DFT results

mBJ run on La₂LuAlO₆ in R3 finished: computed minimum vertical band gap = 4.412 eV
GW (G0W0@PBE) run on rutile hafnium oxide finished: computed minimum vertical band gap = 5.809 eV; vs experiment: HfO2 (phase not stated): smallest direct gap 5.9 eV